Computed values

Pb2MgLi6 (P-3m1)
functional: DFT-r2SCAN
PDOS(E_F) of lead 6s orbitals per eV per atom of Pb: 0.021
PDOS(E_F) of lead 6p orbitals per eV per atom of Pb: 0.39

Ga3AuSc6 (P2_1/m)
functional: DFT-r2SCAN
PDOS(E_F) of scandium 3d orbitals per eV per atom of Sc: 0.77
PDOS(E_F) of gold 5d orbitals per eV per atom of Au: 0.071
PDOS(E_F) of gallium 4s orbitals per eV per atom of Ga: 0.017
PDOS(E_F) of gallium 4p orbitals per eV per atom of Ga: 0.22

PtTa2Ti (Ama2)
functional: DFT-r2SCAN
PDOS(E_F) of titanium 3d orbitals per eV per atom of Ti: 0.47
PDOS(E_F) of tantalum 5d orbitals per eV per atom of Ta: 0.46
PDOS(E_F) of platinum 5d orbitals per eV per atom of Pt: 0.21

B2 PbTe
functional: r2SCAN+rVV10
PDOS(E_F) of lead 6s orbitals per eV per atom of Pb: 0.036
PDOS(E_F) of lead 6p orbitals per eV per atom of Pb: 0.25
PDOS(E_F) of tellurium 5s orbitals per eV per atom of Te: 0.003
PDOS(E_F) of tellurium 5p orbitals per eV per atom of Te: 0.86

YRhGa (Pnma)
functional: DFT-r2SCAN
PDOS(E_F) of yttrium 4d orbitals per eV per atom of Y: 0.60
PDOS(E_F) of rhodium 4d orbitals per eV per atom of Rh: 0.41
PDOS(E_F) of gallium 4s orbitals per eV per atom of Ga: 0.036
PDOS(E_F) of gallium 4p orbitals per eV per atom of Ga: 0.53

Au2EuBa (Pmn2_1)
functional: DFT-r2SCAN
PDOS(E_F) of barium 5d orbitals per eV per atom of Ba: 0.78
PDOS(E_F) of europium 5d orbitals per eV per atom of Eu: 0.74
PDOS(E_F) of europium 4f orbitals per eV per atom of Eu: 0.34
PDOS(E_F) of gold 5d orbitals per eV per atom of Au: 0.036

IrMgO4 (P2_1/c)
functional: DFT-r2SCAN
PDOS(E_F) of iridium 5d orbitals per eV per atom of Ir: 0.22
PDOS(E_F) of oxygen 2p orbitals per eV per atom of O: 0.092

ordered LaGe0.5Si1.5 (Pmm2)
functional: DFT-r2SCAN
PDOS(E_F) of lanthanum 5d orbitals per eV per atom of La: 0.60
PDOS(E_F) of lanthanum 4f orbitals per eV per atom of La: 0.20
PDOS(E_F) of germanium 4s orbitals per eV per atom of Ge: 0.099
PDOS(E_F) of germanium 4p orbitals per eV per atom of Ge: 0.33
PDOS(E_F) of silicon 3p orbitals per eV per atom of Si: 0.33

BiAgTeO6 (P-31c)
functional: DFT-r2SCAN
PDOS(E_F) of silver 4d orbitals per eV per atom of Ag: 0.58
PDOS(E_F) of bismuth 6s orbitals per eV per atom of Bi: 0.007
PDOS(E_F) of bismuth 6p orbitals per eV per atom of Bi: 0.001
PDOS(E_F) of tellurium 5s orbitals per eV per atom of Te: 0.002
PDOS(E_F) of tellurium 5p orbitals per eV per atom of Te: 0.002
PDOS(E_F) of oxygen 2p orbitals per eV per atom of O: 0.052

CuTi2B2 (Cmmm)
functional: DFT-r2SCAN
PDOS(E_F) of titanium 3d orbitals per eV per atom of Ti: 0.63
PDOS(E_F) of copper 3d orbitals per eV per atom of Cu: 0.16
PDOS(E_F) of boron 2p orbitals per eV per atom of B: 0.087

Ga2Ni2MgY (P-3m1)
functional: DFT-r2SCAN
PDOS(E_F) of yttrium 4d orbitals per eV per atom of Y: 0.78
PDOS(E_F) of nickel 3d orbitals per eV per atom of Ni: 0.67
PDOS(E_F) of gallium 4s orbitals per eV per atom of Ga: 0.033
PDOS(E_F) of gallium 4p orbitals per eV per atom of Ga: 0.64

Ag4ZrMg5 (P4/mmm)
functional: DFT-r2SCAN
PDOS(E_F) of zirconium 4d orbitals per eV per atom of Zr: 1.23
PDOS(E_F) of silver 4d orbitals per eV per atom of Ag: 0.025

Ir5Zr (Cmmm)
functional: DFT-r2SCAN
PDOS(E_F) of zirconium 4d orbitals per eV per atom of Zr: 0.34
PDOS(E_F) of iridium 5d orbitals per eV per atom of Ir: 0.90

NbGe (Cmcm)
functional: DFT-r2SCAN
PDOS(E_F) of niobium 4d orbitals per eV per atom of Nb: 0.67
PDOS(E_F) of germanium 4s orbitals per eV per atom of Ge: 0.010
PDOS(E_F) of germanium 4p orbitals per eV per atom of Ge: 0.12

Au3Ag5 (I-4m2)
functional: DFT-r2SCAN
PDOS(E_F) of silver 4d orbitals per eV per atom of Ag: 0.042
PDOS(E_F) of gold 5d orbitals per eV per atom of Au: 0.065

Ta2Fe3Se8 (Pbam)
functional: DFT-r2SCAN
PDOS(E_F) of iron 3d orbitals per eV per atom of Fe: 0.43
PDOS(E_F) of tantalum 5d orbitals per eV per atom of Ta: 0.091
PDOS(E_F) of selenium 4p orbitals per eV per atom of Se: 0.097